Calculated properties

According to r²SCAN, ordered SrAg3Al1.5Ga0.5 [P-6m2, hexagonal] has a maximum zone-centre phonon frequency ω_max of the modelled cell of 280.0 1/cm and a ΔE_mix vs. P6/mmm SrAg3Ga2 and P6/mmm SrAg3Al2 of 1.398 meV/atom.

According to HSE06, CdAlInS4 [I-4] has a maximum zone-centre phonon frequency ω_max of the modelled cell of 444.2 1/cm and a ΔE_mix vs. I4/m CdIn2S4 and I4/m CdAl2S4 of 3.824 meV/atom.

At the r²SCAN level, ordered Cd0.25Hg0.75S0.25Se0.75 [Pm, monoclinic] shows a maximum zone-centre phonon frequency ω_max of the modelled cell of 254.9 1/cm and a ΔE_mix vs. Pm Cd4SSe3 and Pm Hg4SSe3 of 3.045 meV/atom.

At the r²SCAN+rVV10 level, FeF4 [Cmmm] (+0.75% uniaxial strain along [100]) (remark: not the ground state) shows a maximum zone-centre phonon frequency ω_max of the modelled cell of 794.0 1/cm, a maximum site-projected spin moment of 3.190 μ_B, an energy difference ΔE with respect to the unstrained lattice of 0.040 meV/atom and a uniaxial stress (+ tensile, − compressive) of -0.034 GPa.

According to GGA-PBEsol, CsAsO3 [Pmmn, orthorhombic] has a maximum zone-centre phonon frequency ω_max of the modelled cell of 913.2 1/cm.

At the r²SCAN level, AlGaSe5 [I-4] shows a maximum zone-centre phonon frequency ω_max of the modelled cell of 383.5 1/cm and a ΔE_mix vs. I4/m Ga2Se5 and I4/m Al2Se5 of 1.685 meV/atom.

According to GGA-PBEsol, B2 RuGa has a maximum zone-centre phonon frequency ω_max of the modelled cell of 264.2 1/cm, a ν_VRH of 0.303, a speed of sound (longitudinal, polycrystalline) of 5.879 km s⁻¹, a transverse wave speed c_T in a polycrystalline solid of 3.127 km s⁻¹ and a Debye temperature from elastic constants of 438.3 K.

At the GGA-PBEsol level, HgCd2Se3 [Cc, monoclinic] shows a maximum zone-centre phonon frequency ω_max of the modelled cell of 189.1 1/cm.

According to r²SCAN, CdHg3Te4 [Amm2] has a maximum zone-centre phonon frequency ω_max of the modelled cell of 148.7 1/cm and a ΔE_mix vs. P42/mnm CdTe and P42/mnm HgTe of 3.846 meV/atom.

According to r²SCAN, CsKCd2As2 [C2/m] has a maximum zone-centre phonon frequency ω_max of the modelled cell of 200.0 1/cm.

According to PET-MAD-S 1.6 (machine-learned potential), MgSeS [Cm, monoclinic] has a maximum zone-centre phonon frequency ω_max of the modelled cell of 394.4 1/cm and a ΔE_mix vs. R-3m MgSe2 and R-3m MgS2 of 19.30 meV/atom.

At the HSE06 level, ordered RaBa1.5Sr0.5Se3 [Cm, monoclinic] shows a maximum zone-centre phonon frequency ω_max of the modelled cell of 159.4 1/cm and a ΔE_mix vs. P-3m1 RaSr2Se3 and P-3m1 RaBa2Se3 of 5.195 meV/atom.

According to PET-OMAD-S (machine-learned potential), IrIn [Pm-3m, cubic] has a maximum zone-centre phonon frequency ω_max of the modelled cell of 201.0 1/cm.

According to r²SCAN, BiSb3In4O12 [Pm, monoclinic] has a maximum zone-centre phonon frequency ω_max of the modelled cell of 594.3 1/cm and a ΔE_mix vs. Pnma BiInO3 and Pnma SbInO3 of 3.649 meV/atom.

According to HSE06, Li8PoTe3 [Pm-3m, cubic] has a maximum zone-centre phonon frequency ω_max of the modelled cell of 394.2 1/cm and a ΔE_mix vs. Fm-3m Li2Po and Fm-3m Li2Te of 1.596 meV/atom.

According to CHGNet 0.3.0 (machine-learned potential), ScAu4 [C2/m] has a maximum zone-centre phonon frequency ω_max of the modelled cell of 165.1 1/cm.

At the HSE06 level, ordered Cs2CaTe1.5S0.5 [Cm, monoclinic] shows a maximum zone-centre phonon frequency ω_max of the modelled cell of 274.4 1/cm and a ΔE_mix vs. Ibam Cs2CaTe2 and Ibam Cs2CaS2 of 3.783 meV/atom.

At the PET-OMAD-S (machine-learned potential) level, PtAg2Au [P4/mmm] shows a maximum zone-centre phonon frequency ω_max of the modelled cell of 189.3 1/cm.

According to HSE06, In2GeS [I-42d, tetragonal] has a maximum zone-centre phonon frequency ω_max of the modelled cell of 246.6 1/cm.

According to HSE06, Ba6Se3TeS2 [C2/m, monoclinic] has a maximum zone-centre phonon frequency ω_max of the modelled cell of 180.7 1/cm and a ΔE_mix vs. P4/mmm Ba2SeTe and P4/mmm Ba2SeS of 2.362 meV/atom.

According to HSE06, MgFe2O3 [C2/m, monoclinic] (at 3 GPa) (remark: not the ground state; doubtful) has a maximum zone-centre phonon frequency ω_max of the modelled cell of 960.0 1/cm and a maximum site-projected spin moment of 3.561 μ_B.

At the GAM level, Sr2CaZn2P4 [C2/m] shows a maximum zone-centre phonon frequency ω_max of the modelled cell of 457.9 1/cm.

At the PET-OMat-S+D3(BJ) (machine-learned potential) level, Zn3ZrTi2N6 [P31m, trigonal] shows a maximum zone-centre phonon frequency ω_max of the modelled cell of 695.0 1/cm and a ΔE_mix vs. P3m1 ZnZrN2 and P3m1 ZnTiN2 of 8.007 meV/atom.

At the MACE-MPA-0 (machine-learned potential) level, Sr4Bi2O [I4/mmm, tetragonal] shows a maximum zone-centre phonon frequency ω_max of the modelled cell of 241.8 1/cm.